DFT results

Compound & Space group & Case & Method & Spacing of the V-V neighbours stretched most by the load at 20% strain in tension [angstrom] & Spacing of the V-V neighbours stretched most by the load at 22.5% strain in tension [angstrom] & Spacing of the V-V neighbours stretched most by the load at 25% strain in tension [angstrom] \\
\hline
cubic vanadium (V) & Im-3m & [111] tensile deformation with full transverse and shear relaxation & DFT-r2SCAN & 3.099 & 3.164 & 3.229 \\